According to PBE, HfO2 in P42/nmc (remark: doubtful: it includes the strain energy of another functional's geometry) has an energy difference ΔE with respect to the fluorite structure of -25.49 meV atom⁻¹.